Simulation summary

| compound | case | method | remark | magnetic moment per dopant atom [μ_B] | local spin moment m_Mg [μ_B] | magnetic moment μ<sub>NN</sub> on the neighbors of Mg [μ_B] |
|---|---|---|---|---|---|---|
| crystalline silicon (Fd-3m) doped to 1.5×10²¹ cm⁻³ with substitutional magnesium (3.12 atomic percent) | periodically doped with neutral impurities, r2SCAN cell parameters from before doping, excluding SOC | HSE06 on r²SCAN geometries | not checked against measurements; unreliable, as the coarse k-mesh may polarize the carriers falsely; its carriers are neither clearly free nor bound | 2 | 0.06 | 0.45 |